We ran r2SCAN+rVV10//rev-vdW-DF2 on the reaction CH3CHC* + O* → CH2CHC* + OH* on Co(0001) (remark: the same calculation in rev-vdW-DF2 missed its lab check) and found that its activation barrier from the separately adsorbed reactants is 1.02 eV. When a regular In-O bond near the interface of amorphous Al2O3 on amorphous InGaZnO4 (2.0 Å into the amorphous InGaZnO4 from interface 1, total charge 0, reaction: among the atoms of In-O + HF, a step that breaks In-O, In-O, In-O, In-O, Zn-O, O-Al and O-H and forms In-O, In-O, In-F, In-O, O-Al, O-Al and O-H) is calculated with HISS (remark: one path at one site in one model; a more direct path may be much lower; may include a change elsewhere in the stack; not checked against measurements), the forward barrier is 0.91 eV and the reverse barrier is 1.65 eV. When wz-GaN with a cation-site B concentration of 8.33% ((0001) film, in-plane biaxial strain +2%, a single quasi-random Ga44B4N48 configuration, best (lowest) unconstrained path found for reversing P in 48 f.u.) is calculated with HSE06 on r2SCAN+rVV10 geometries, the computed band gap (at the transition state) is 3.12 eV. When the etch step *ReF2 + *F → ReF3(g) (the Re is an adatom, and takes F from the terrace) on Re(0001) with 3.8 F per nm² on its terrace (1.05 nm² cell) is calculated with transition-state theory on rev-vdW-DF2//r2SCAN+rVV10 (remark: not checked against measurements; the products lie above the transition state), the log10 of the rate constant of crossing the barrier in s⁻¹ (25 °C) is 3.3, the log10 of the rate constant of crossing the barrier in s⁻¹ (250 °C) is 7.4 and the log10 of the rate constant of crossing the barrier in s⁻¹ (600 °C) is 9.6. We ran harmonic transition-state theory on rev-vdW-DF2 on the reaction AlCpI2* → AlCpI* + I* on Al/Rh-terminated RhAl(110) (remark: this method missed its lab check on barriers; the barrier may be far too high, as the path may not begin at the reactant's lowest pose; no saddle, as the path falls straight to the products; further bonds break past the saddle) and found that its log10 of the forward rate constant in s⁻¹ (200 °C) is 8.7, its log10 of the forward rate constant in s⁻¹ (300 °C) is 9.8, its log10 of the forward rate constant in s⁻¹ (400 °C) is 10.5, its log10 of the backward rate constant in s⁻¹ (300 °C, per site at unit coverages) is 5.1 and its log10 of the reaction probability per collision from the gas (300 °C) is 0.0. When pyrrole adsorbed on bare TiN(100) (1.16 nm² cell, gas at 10 Pa) is calculated with transition-state theory on r2SCAN+rVV10 (remark: not checked against measurements), the log10 of the equilibrium fractional coverage by the intact molecule, ignoring reactions (250 °C) is -5.0. We ran r2SCAN-D4/SMD//B3LYP-D4 on aqueous-phase Si–O bond scission via O-attack of NH2OH on the SiO2 model cluster Si(OH)F2-OSiH3 (3 extra explicit H2O, [etchant] = 1 M, associative pathway) (remark: this method missed its lab check) and found that its Gibbs energy of the reactant complex relative to the separated reactants (25 °C) is 0.4 kJ/mol, its Gibbs energy of the first transition state relative to the separated reactants (Si-O forms, 25 °C) is 15.7 kJ/mol, its Gibbs energy of the first intermediate relative to the separated reactants (adduct, 25 °C) is -5.6 kJ/mol, its Gibbs energy of the second transition state relative to the separated reactants (Si-O forms, 25 °C) is 33.3 kJ/mol, its Gibbs energy of the second intermediate relative to the separated reactants (adduct, 25 °C) is 22.8 kJ/mol and its Gibbs energy of the third transition state relative to the separated reactants (3 H transfers, 25 °C) is 42.1 kJ/mol. We ran r2SCAN-D4//ωB97X-D3(BJ) on the electron-attachment-induced fragmentation of vapor-phase MoCl5(AsH3) into MoCl4(AsH3)⁻ and neutral Cl (remark: not checked against measurements) and found that its thermochemical threshold energy at 0 K is -0.58 eV. When the ionizing electron–MoCl5(NH2) collision producing MoCl5 + NH2⁺ + 2e in the gas phase is calculated with r2SCAN-D4//ωB97X-D3(BJ) (remark: not checked against measurements), the thermochemical threshold energy at 0 K is 12.64 eV. We ran HSE06 on cadmium at the aluminum position in CuAu-ordered GaAlAs2 (ordered phase of the alloy) and found that its distance from the Cd atom to its nearest neighbour, As (charge -1) is 2.58 Å and its displacement of the Cd atom from the lattice site (charge -1) is 0.01 Å. When cleavage fracture on (111) planes in titanium(IV) carbide (TiC) in #225 is calculated with r2SCAN (remark: this method missed its lab check; r2SCAN probably overstates the clean faces' magnetism; leaves out plastic flow and lattice trapping), the Griffith mode-I fracture toughness is 1.74 MPa m^0.5. When one Sc atom on a freestanding ML h-BN membrane with a tetra-vacancy (N site and its three nearest-neighbour sites empty) (adsorption site, 68-atom periodic sheet) is calculated with HSE06+rVV10 on r2SCAN+rVV10 geometries, the highest filled level relative to the vacuum (on the atom's side) is -6.38 eV and the lowest empty level relative to the vacuum (on the atom's side) is -5.64 eV. We ran r2SCAN+rVV10 on BF3 adsorbed on low-cristobalite SiO2(101) with a surface Si–CH3 density of 4.9 nm⁻² (intact molecule, surface coverage 0.61 nm^-2) and found that its deformation energy of the surface is 0.11 eV, its deformation energy of the adsorbate is 0.04 eV, its interaction energy of the deformed adsorbate and surface is -0.43 eV, its nonlocal dispersion term of the adsorption energy is -0.19 eV, its zero-point energy change on adsorption is 0.02 eV and its highest harmonic wavenumber of the adsorbate is 1442 cm-1. When the splitting of surface-bound C2H2 into 2 surface-bound CH fragments on rhodium(111) with a pre-existing boron coverage of 23.8 atoms per nm² (1.01 nm² surface supercell) is calculated with rev-vdW-DF2 (remark: this method missed its lab check on clean surfaces' barriers; the layer has a lower arrangement that the search missed; the surface itself rearranges; counts from the reactant's rearranged layer; the top may be too high, as its layer is in a higher form than the reactant's; the clean surface's value is doubtful), the energy of the transition state less that on the clean surface, both relative to the gas is -0.25 eV. We ran r2SCAN on interstitial nitrogen (N_i) diffusion in titanium (Ti) in #194 (highest-energy TS for 3D migration, N neighbors: 6 Ti) and found that its vibrational energy ħω of N in the fixed host (lower of two modes across the path) is 44 meV and its vibrational energy ħω of N in the fixed host (higher of two modes across the path) is 73 meV. We ran rev-vdW-DF2 on decomposition of adsorbed CHC to adsorbed CH and adsorbed atomic carbon on the Pt(111) surface (remark: this method missed its lab check) and found that its activation barrier from the adsorbed reactant is 0.67 eV. We ran r2SCAN on hafnium at the zirconium position paired with an oxygen self-interstitial in monoclinic zirconium oxide (charge state +2, C1 symmetry) and found that its mean distance from O to 2 O neighbours (for the defect's O) is 1.476 Å and its net spin moment is 0 μB. We ran PBEsol with a finer k-mesh on r2SCAN+rVV10 geometries on the W/o-Hf0.5Zr0.5O2/W stack in short circuit ((001)-oriented Pca2_1 film, (110)-oriented metal) (t_FE = 10 cation layers, cation-ordered, W (bcc) strained to the FE, abrupt interfaces, single domain, P referenced to Fm-3m fluorite) (remark: the same calculation in HSE06 missed its lab check) and found that its electron barrier (interface that the polarization points away from) is 1.32 eV, its electron barrier (interface that the polarization points toward) is 1.64 eV, its hole barrier (interface that the polarization points away from) is 2.72 eV and its hole barrier (interface that the polarization points toward) is 2.40 eV. We ran RPBE-D3(0) on r2SCAN+rVV10 geometries on a single N atom interacting with a perfect free-standing monolayer of 1H-WS2 (at its landing site) and found that its net spin moment is 1 μB. When the gas-phase dissociative electron attachment e⁻ + BEt2Cl → BEtCl⁻ + C2H5 is calculated with ωB97M-V//ωB97X-D3(BJ) (remark: not checked against measurements), the thermochemical threshold energy at 0 K is 3.64 eV. When the gas-phase ion-pair formation e⁻ + YH2(NH2) → YH(NH2)⁺ + H⁻ + e⁻ is calculated with B2GP-PLYP-D3(BJ)//ωB97X-D3(BJ) (remark: not checked against measurements), the thermochemical threshold energy at 0 K is 8.23 eV. When the gas-phase reaction Al(Me-amd)(C2H5)2 → AlH(Me-amd)(C2H5) + C2H4 (Me-amd: N,N'-dimethylacetamidinate) is calculated with ωB97M-V//PBE0-D3(BJ) (remark: this method missed its lab check on main-group barriers), the activation enthalpy at 298 K (one step) is 202.3 kJ/mol. When HfCl4 adsorbed on a full inhibitor layer of aniline (bound by aniline → C6H6N* + H*; 2.7 per nm²), less one molecule per cell, on NiSi(010) (bare, space group Pnma, shortest axis b) (1.13 nm² surface unit cell) is calculated with transition-state theory on optB88-vdW//r2SCAN+rVV10 (remark: not checked against measurements; the slab has a lower form; with estimated vibrations), the Arrhenius activation energy of molecular desorption (250 °C) is 1.30 eV, the log10 of the rate constant of molecular desorption in s⁻¹ (150 °C) is 2.5, the log10 of the rate constant of molecular desorption in s⁻¹ (250 °C) is 5.5 and the log10 of the rate constant of molecular desorption in s⁻¹ (350 °C) is 7.5. When low-density a-InGaZnO4 containing one V_O, ρ = 5.53 g cm⁻³ (mean across samples, E_F at CBM, reservoir ½O2) is calculated with r2SCAN (remark: a learned potential made the glass; not checked against measurements), the lowest formation energy plus long-range migration barrier (charge +2) is 3.66 eV. When an O atom (bonded to 2 In and 1 Ga; 3.26 Å from the defect) at interstitial H (charge +1; as a hydroxyl; nearest metals In at 2.3 Å, Ga at 2.6 Å, In at 2.6 Å, In at 2.7 Å and Ga at 2.9 Å) in amorphous In-Ga-Zn-O (In:Ga:Zn = 2:2:1) is calculated with LAK on r2SCAN geometries (remark: such values missed their lab check; a learned potential made the glass), the quadrupole coupling C_Q of ¹⁷O is 5.31 MHz. We ran CCSD(T)//ωB97X-D3(BJ) on the gas-phase ion-pair formation e⁻ + SiMe3(O2CH) → SiMe2(O2CH)⁺ + CH3⁻ + e⁻ (remark: not checked against measurements) and found that its thermochemical threshold energy at 0 K is 9.63 eV. We ran scalar-relativistic ωB97M-V on an isolated neutral Ni–Sr atom pair (most stable electronic state found, E = 0 for the dissociated atoms) (remark: not checked against measurements) and found that its interaction energy (0.6 Å apart) is 959.9 eV, its interaction energy (0.7 Å apart) is 540.0 eV, its interaction energy (0.8 Å apart) is 301.3 eV, its interaction energy (0.9 Å apart) is 174.9 eV, its interaction energy (1 Å apart) is 105.1 eV and its interaction energy (1.1 Å apart) is 64.45 eV. When a freestanding (001)-oriented monoclinic HfO2 (P21/c) thin film with a thickness of 6 cation layers (after adsorption of 1 NH3 per 26 Å² on each of the two surfaces) is calculated with r2SCAN+rVV10 (remark: not checked against measurements), the surface energy (mean of both faces, relative to the crystal and free NH3 at 0 K) is 1.00 J/m2, the energy relative to the bulk monoclinic (P21/c) phase and free NH3 at 0 K is 274.9 meV per cation and the energy change from the bare film (per NH3 taken up, negative if favorable) is -1.697 eV. When AlH(CH3)* -> Al(CH3)* + H* on γ-TiAl(110) with Al termination is calculated with harmonic transition-state theory on rev-vdW-DF2 (remark: this method missed its lab check on barriers; no saddle, as the path falls straight to the products), the log10 of the forward rate constant in s⁻¹ (200 °C) is 12.7, the log10 of the forward rate constant in s⁻¹ (300 °C) is 12.8, the log10 of the forward rate constant in s⁻¹ (400 °C) is 12.8 and the log10 of the backward rate constant in s⁻¹ (300 °C, per site at unit coverages) is 7.5. When the reaction Ru(MeCp)* + H* → Ru* + MeCpH* on Ru(0001) (MeCpH: 1-methylcyclopentadiene) is calculated with RPBE//rev-vdW-DF2 (remark: the path may rise further; only an estimate, as no saddle converged), the activation barrier from the separately adsorbed reactants is 1.92 eV. We ran HSE06 on r2SCAN geometries on an O atom (bonded to 2 Ga and 1 Zn; 3.89 Å from the defect) at interstitial H (charge +1; as a hydroxyl; nearest metals Zn at 2.3 Å, Ga at 2.4 Å, Zn at 2.9 Å, Zn at 3.0 Å and In at 3.0 Å) in amorphous In-Ga-Zn-O (In:Ga:Zn = 2:1:1) (remark: such values missed their lab check; a learned potential made the glass; the structure isn't a minimum in HSE06) and found that its quadrupole coupling C_Q of ¹⁷O is 5.05 MHz. We ran PBE0-D3(BJ)/SMD//B3LYP-D4 with no outer waters on the aqueous conversion of [Sb(H2PO4)(OH)2(H2O)2] (roughly square pyramidal, singlet, ligand bound by 1 phosphoryl O, protonated at phosphoryl O ×2) to [Sb(H2PO4)(OH)2(H2O)] (seesaw, singlet, ligand bound by 1 phosphoryl O, protonated at phosphoryl O ×2) (balanced by liquid water; ligand, in any protonation state: phosphate) (remark: not checked against measurements) and found that its standard Gibbs energy change at 25 °C is -4.0 kJ/mol.